compound; system; theory; remark; result
c-CH2CH2CH2CH2CH2/Pt(111); -; r2SCAN+rVV10//rev-vdW-DF2; the same calculation in rev-vdW-DF2 missed its lab check; "adsorption energy E_ads (negative = bound) -0.80 eV; formation energy referenced to gas-phase CH4 and H2 3.12 eV"
amorphous 5:1:6 indium-gallium-zinc oxide; "O atom (bonded to 4 In; 3.99 Å from the defect) at interstitial H (charge +1; as a hydroxyl; nearest metals Zn at 2.4 Å, Ga at 2.5 Å, In at 2.7 Å, In at 2.7 Å and In at 3.0 Å)"; r²SCAN; "not checked against measurements; a learned potential made the glass; includes a lasting rearrangement of the glass; without the cell's charged background, about 0.2 eV higher per unit of positive charge; with the core hole its sign may differ"; "O 1s binding energy shift in the initial-state approximation, relative to the O mean in the pristine film 0.48 eV; ΔE_B(O 1s, initial state) with respect to the same site in the defect-free cell 0.06 eV"
α-quartz SiO2; Ag substitutional on Si, charge +1, spin 1, about C1 symmetry, nucleus: O with 1 Si at 1.63 Å and 1 Ag at 1.89 Å, 2.88 Å from the atom with the most spin; r2SCAN on HSE06 geometries; "a lower, rearranged state exists; may be spin-contaminated; in a test radical the isotropic part was over 25% off the all-electron value"; "isotropic ¹⁷O hyperfine constant A_iso 3.80 MHz; anisotropic ¹⁷O hyperfine coupling constant b (A∥ = a + 2b) 13.7 MHz"
gaseous SiF2I; name: difluoroiodosilyl radical; binary-encounter-Bethe (BEB) theory on G0W0 levels//ωB97X-D3(BJ); not checked against measurements; "total electron impact ionisation cross-section at 70 eV 9.81 Å²; total electron impact ionisation cross-section at 100 eV 9.53 Å²; total electron impact ionisation cross-section at 200 eV 7.64 Å²; total electron impact ionisation cross-section at 500 eV 4.56 Å²; total electron impact ionisation cross-section at 1000 eV 2.79 Å²"
gaseous CH2FCH2F; name: 1,2-difluoroethane; binary-encounter-Bethe (BEB) theory on G0W0 levels//ωB97X-D3(BJ); not checked against measurements; "rate coefficient for ionization by electron impact (Maxwell–Boltzmann distribution, k_BT_e = 2 eV) 3.5e-17 m³/s; rate coefficient for ionization by electron impact (Maxwell–Boltzmann distribution, k_BT_e = 3 eV) 4.8e-16 m³/s; rate coefficient for ionization by electron impact (Maxwell–Boltzmann distribution, k_BT_e = 5 eV) 4.8e-15 m³/s; rate coefficient for ionization by electron impact (Maxwell–Boltzmann distribution, k_BT_e = 10 eV) 3.5e-14 m³/s"
Si0.5Ge0.5(100)-(2×1), with one F on each dimer atom; "etch step (*Si)SiF3 + *Ge-F → *Si-*Ge + SiF4(g), where the two that stay were already bonded before the step (SiF4 leaving, with a neighbour's F; once the site has reacted with 2 F2), at the Si that starts bonded to F at 1.56, F at 1.58, F at 1.60 and Si at 2.33 Å, whose 2.33 Å bond breaks, 1.22 nm² cell"; rev-vdW-DF2//r2SCAN+rVV10; "r2SCAN+rVV10 missed its lab check on barriers; one random arrangement of the alloy"; activation barrier 0.88 eV
amorphous In2O3; "O atom (bonded to 4 In; 3.39 Å from the defect) at an O vacancy with one H 2.6 Å away (charge -1; as H on metal; the missing O was bonded to 4 In; the metals nearest to the vacant site are In at 1.8 Å, In at 2.1 Å, In at 2.3 Å, In at 3.0 Å and In at 3.9 Å)"; r²SCAN; "such values missed their lab check; a learned potential made the glass; it may ionize in a larger cell; metals trap two of the electrons, and in HSE06 such forms are almost never as stable as charge +1"; "C_Q(¹⁷O) 2.60 MHz; electric field gradient asymmetry parameter 0.38"
periodic anatase TiO2/HfO2 (100) heterostructure; 2 and 2 cation planes in turn, stress-free, space group Pmna, the ideal anatase cell's axes; PBEsol on r2SCAN+rVV10 geometries; "this method missed its lab check; functionals give different space groups"; "a-axis high-frequency permittivity ε_∞ 5.42; clamped-ion permittivity along the b axis 5.23; clamped-ion dielectric constant in the c direction 5.06"